Bi$_{6}$In$_{12}$Ag(10$\bar{1}$1) slab (space group R$\bar{3}$, No. 148), 16.2 Å slab
functional: DFT-HSE06
remark: doubtful: it includes the strain energy of another functional's geometry
surface energy σ: 0.29 J m⁻²

altaite (PbTe), (110) slab, 9.1 Å slab
functional: DFT-PBEsol
surface energy σ: 0.32 J m⁻²

FeTi2Si2 (space group C2/m), (010) surface, 5.6 Å film
functional: r²SCAN+rVV10
remark: doubtful: it includes the strain energy of another functional's geometry
surface energy σ: 2.64 J m⁻²

Al$_{3}$CuRu$_{2}$(010) slab (space group Cmmm, No. 65), 18.7 Å slab
functional: BEEF-vdW
surface energy σ: 2.07 J m⁻²

columbite TiO$_{2}$(110) slab, 3.5 Å slab
functional: SevenNet-l3i5+D3(BJ) (machine-learned potential)
surface energy σ: 0.89 J m⁻²
lab value: TiO2 (rutile, P42/mnm): mean surface energy = 2.2 J/m² (anhydrous surface)

Ga$_{2}$BaSi$_{2}$(100) slab (space group Cmcm, No. 63), 6.4 Å slab
functional: DFT-HSE06
remark: doubtful: it includes the strain energy of another functional's geometry
surface energy σ: 0.79 J m⁻²

Pd$_{4}$CaP$_{2}$(001) slab (space group P4$_{2}$/mnm, No. 136), 7.4 Å slab
functional: MACE-MPA-0 (machine-learned potential)
surface energy σ: 1.06 J m⁻²

Mo$_{3}$W$_{2}$Ta$_{3}$(010) slab (space group Immm, No. 71), 9.0 Å slab
functional: DFT-r2SCAN
surface energy σ: 3.08 J m⁻²

ThCs$_{2}$I$_{6}$(10$\bar{1}$0) slab (space group P$\bar{3}$m1, No. 164), 21.7 Å slab
functional: DFT-HSE06
surface energy σ: 0.05 J m⁻²

Ge2Si7C (space group R3m), (11-20) surface, 5.6 Å film
functional: DFT-HSE06
remark: doubtful: it includes the strain energy of another functional's geometry
surface energy σ: 1.13 J m⁻²

Ni$_{2}$Co$_{3}$(10$\bar{1}$1) slab (space group R$\bar{3}$m, No. 166), 6.3 Å slab
functional: DFT-PBEsol
surface energy σ: 2.89 J m⁻²

MgTe(010) slab (space group Pmmn, No. 59), 7.0 Å slab
functional: DFT-PBEsol
surface energy σ: 0.29 J m⁻²